Simulation summary

At3BrN4Sn4 in No. 42 / vdW-DF2 / formation energy: 0.10 eV atom⁻¹
Co2NiRuSi8 in No. 123, +1% biaxial strain in the (001) plane / BLYP (remark: doubtful) / density of states N(E) averaged over approximately EF ± 0.4 eV: 0.372 states/eV per atom
BaBe2P2 in No. 139 / SCAN / calculated band-gap energy: 0.48 eV
HfZrN2O in I4mm, at 6 GPa / HSE / calculated smallest valence-to-conduction band gap at the same k-point: 3.264 eV
CuLiMgSn in No. 216, on the lattice of LiMgPtSn / r²SCAN / mean nearest-neighbour (NN) spacing: 2.788 Å / average nearest-neighbor distance at the 8-coordinate Cu site: 2.788 Å
InGa7Se6S2 in P3m1, +2% uniaxial strain along [11-20] / rVV10 (remark: without LO-TO splitting) / highest optical phonon frequency at Γ: 298 cm⁻¹
LiNaO4S in No. 82 / GGA-PBEsol / electron effective mass m*: 0.61 m_0
Al2InP3 in No. 44 / GFN1-xTB (tight binding) / V/N: 23.0 Å^3/atom
AsLiRhSc in No. 216 / HSE / V/N: 14.5 Å^3/atom
YRhPtPd in Pmmm / HSEsol+SOC / calculated band-gap energy: 0.00 eV
CdF6Si in No. 148 / GW (G₀W₀@r2SCAN) / calculated band-gap energy: 9.40 eV
Li2SnGeBr6 in R3 / MACE-MPA-0+D3(BJ) (machine-learned potential) / V/N: 27.5 Å^3/atom
Ag2Ba2S2Se in No. 12, +1.5% biaxial strain in the (001) plane / r²SCAN / calculated band-gap energy: 1.40 eV
Co3V2 in No. 71, at 12 GPa / GGA-PBEsol / density of states N(E) averaged over approximately EF ± 0.2 eV: 1.217 states/eV per atom
BaFeRhP2 in I-4m2, +0.5% uniaxial strain along [001] / PET-OMat-S (machine-learned potential) / lowest zone-center optical phonon frequency (negative if imaginary): 82.10 cm⁻¹
H2SeSi in No. 8 / optB88-vdW / lowest zone-center optical phonon frequency (negative if imaginary): 86.26 cm⁻¹
CsKIn2O2 in Cm, +2.4% shear strain between [001] and [010] / GLLB-SC / calculated band-gap energy: 1.94 eV
CCa2CdIr in No. 123 / r²SCAN / V/N: 20.5 Å^3/atom
In3BN2As2 in Cm, on the lattice of Ga3BN2As2 / PET-MAD-S 1.6 (machine-learned potential) (remark: without LO-TO splitting) / highest optical phonon frequency at Γ: 1010 cm⁻¹
kesterite Cu2GeTe4Zn, -1.5% biaxial strain in the (001) plane / HSE / calculated smallest valence-to-conduction band gap at the same k-point: 0.843 eV / strain energy per atom: 2.766 meV/atom / average in-plane stress (tensile positive): -1.089 GPa
CsFr3H4Pt2 in No. 38 / HSE (remark: doubtful: it includes the strain energy of another functional's geometry) / mixing energy relative to Fr2PtH2 and Cs2PtH2 in the I4/mmm structure: 0.555 meV/atom
Ge4PdPt3Ti4 in No. 215 / HSE / mixing energy relative to TiPtGe and TiPdGe in the F-43m structure: 1.163 meV/atom
K3Na4RbS4 in No. 107, +3.6% shear strain between [100] and [001] / PET-OMat-S (machine-learned potential) / strain energy per atom: 1.311 meV/atom / σ_shear: 0.424 GPa
K3LuNb2O8 in No. 164 / r2SCAN+D3(BJ)-ATM / lowest zone-center optical phonon frequency (negative if imaginary): -25.94 cm⁻¹ / average ε∞: 3.140 / long-wavelength index of refraction (isotropic average): 1.772 / extraordinary minus ordinary refractive index: 0.035